First-principles data

gas-phase dissociation InOI⁺ (rearranged) → InO⁺ (as loosely held pieces) + I by ωB97M-V//ωB97X-D3(BJ) (remark: not checked against measurements) => dissociation energy at 0 K 3.17 eV
amorphous Ga2O3, O atom (bonded to 3 Ga at 1.85 to 1.91 Å), defect-free, quenched sample 3 by LAK on r²SCAN geometries (remark: such values missed their lab check; a learned potential made the glass) => quadrupole coupling C_Q of ¹⁷O 5.30 MHz
Ni adatom on freestanding h-BN monolayer with one B vacancy and 3 O substituents on its rim, at the transition state for passing through by r²SCAN+rVV10 (remark: an electronic state is unsure) => deformation energy of the sheet 2.17 eV
amorphous In-Ga-O with In:Ga = 1:5, O atom (bonded to 3 Ga; 2.59 Å from the defect) at an O vacancy (charge 0; the missing O was bonded to 3 Ga; nearest metals Ga at 1.5 Å, Ga at 1.6 Å, Ga at 2.3 Å, In at 3.1 Å and Ga at 3.4 Å) by r2SCAN meta-GGA (remark: not checked against measurements; a learned potential made the glass; with the core hole its sign may differ) => initial-state O 1s binding-energy shift (relative to its element's mean in the defect-free film) 0.54 eV, initial-state O 1s binding-energy shift (relative to the same atom without the defect) 0.29 eV
β-Si3N4 (P63/m), B on Si's site next to a vacancy of N, charge +2, Cs symmetry, atom: the defect's B, with 3 N as neighbours by r2SCAN meta-GGA => single-atom (Einstein) wavenumber (stiffest axis, with all other atoms held) 969 cm-1, single-atom (Einstein) wavenumber (middle axis, with all other atoms held) 923 cm-1, single-atom (Einstein) wavenumber (softest axis, with all other atoms held) 608 cm-1
gaseous RhMe(CO)2, name: dicarbonyl(methyl)rhodium by ωB97M-V//ωB97X-D3(BJ) => ground-state spin multiplicity 1
Si₄O₅N₂ on a Si(001) substrate, Si dangling bond (backed by three Si, a centre of the Pb family) with added H near the interface, 0.9 Å into the Si from interface 1 by r2SCAN meta-GGA (remark: one site in one model; this method missed its lab check) => Si-H bond length (charge state 0) 1.499 Å, harmonic Si-H stretch wavenumber (charge state 0) 2130 cm-1, anharmonic Si-H stretch wavenumber (charge state 0) 2059 cm-1, harmonic Si-D stretch wavenumber (charge state 0) 1532 cm-1, anharmonic Si-D stretch wavenumber (charge state 0) 1496 cm-1
the reaction Ni(acac)2* → Ni(acac)* + acac* on Al/Ni-terminated NiAl(110) precovered with 12.2 Al per nm², 1.64 nm² cell, acac: acetylacetonate by rev-vdW-DF2 (remark: this method missed its lab check on clean surfaces' barriers; the barrier may be far too high, as the path may not begin at the reactant's lowest pose; the saddle has no imaginary mode on a rigid slab; the saddle is mainly another motion than the bond's breaking) => energy of the transition state relative to the gas-phase reactant -2.80 eV
gaseous CoH(CO)3⁺, cation of: tricarbonylhydridocobalt by ωB97M-V//ωB97X-D3(BJ) => ground-state spin multiplicity 2
PtLaGe (I4₁md, tetragonal), r2SCAN structure by r²SCAN+SOC => product ρλ of resistivity and mean free path (constant mean free path, along a) 21.0 ×10⁻¹⁶ Ω m², product ρλ of resistivity and mean free path (constant mean free path, along c) 26.2 ×10⁻¹⁶ Ω m², product ρλ of resistivity and mean free path (constant mean free path, from the conductivity's mean over directions) 22.5 ×10⁻¹⁶ Ω m²
aluminum–ligand bond scission Al(N(CH₃)₂)(CH₃)* → Al(CH₃)* + N(CH₃)₂* on Al/Sc-terminated Al₃Sc(111) by harmonic transition-state theory on RPBE//rev-vdW-DF2 (remark: the saddle has no imaginary mode on a rigid slab) => log10 of the forward rate constant in s⁻¹ (200 °C) 7.5, log10 of the forward rate constant in s⁻¹ (300 °C) 8.6, log10 of the forward rate constant in s⁻¹ (400 °C) 9.3, log10 of the backward rate constant in s⁻¹ (300 °C, per site at unit coverages) 11.0
gas-phase abstraction Ru(cymene)(chd) + OH → Ru(cyclo[C(C(CH3)2)CHCHC(CH3)CHCH])(chd) + H2O, chd: 1,3-cyclohexadiene, cymene: p-cymene by transition-state theory with Eckart tunneling on ωB97M-V//ωB97X-D3(BJ) (remark: not checked against measurements; overstated, as the saddle lies below the reactants) => log10 of the reaction probability per collision (100 °C, high-pressure limit) 0.0, log10 of the reaction probability per collision (200 °C, high-pressure limit) -0.2, log10 of the reaction probability per collision (300 °C, high-pressure limit) -0.6, log10 of the reaction probability per collision (400 °C, high-pressure limit) -1.0
interstitial H at the MoSi₂(110)/TaN(0001) coincidence interface (tetragonal MoSi₂, Ta-terminated WC-type TaN), most stable interstitial site, one solute atom per 0.71 nm², matched at 4:9 surface cells, rotated by 0.1°, TaN strained by 2.8% and 2.5% by r2SCAN meta-GGA (remark: not checked against measurements; an idealized interface, with no sites tried inside the TaN) => segregation energy from an interstitial site in bulk MoSi2 (negative if bound) -1.16 eV
bare Ru(0001) surface, HfI4 adsorbed on a full inhibitor layer of (dimethylamino)trimethylsilane (bound by SiMe3(NMe2) → SiC5H14N* + ½ H2; 1.9 per nm²), 1.57 nm² cell, gas at 10 Pa by transition-state theory on optB88-vdW//r²SCAN+rVV10 (remark: not checked against measurements; with estimated vibrations) => log10 of the equilibrium fractional coverage by the intact molecule, ignoring reactions (250 °C) -9.7
PbPd₂Lu₂ (P4/mbm, tetragonal), r2SCAN structure by HSE06 hybrid DFT => mean Fermi velocity 7.58 ×10⁵ m/s
free-standing (111) slab of polar orthorhombic (Pca21) ZrO₂ with 5 cation layers, polar axis c, at +1.5% biaxial strain, with 1 × (OH⁻ added on the positive face and H⁺ added on the negative face) per 47 Å² cell by r²SCAN+rVV10 (remark: not checked against measurements) => polar displacement in the film's middle as a share of the bulk's (along the bulk's direction) 106 %, polar displacement of the cations relative to the anions in the film's middle (in-plane magnitude) 0.231 Å, polar displacement of the cations relative to the anions in the film's middle (toward the positive face) 0.172 Å